As2O5 (P212121), on the r2SCAN structure by RPA => cohesive energy 3.90 eV per atom; vs experimental value: cohesive energy 4.0329 eV per atom (0 K)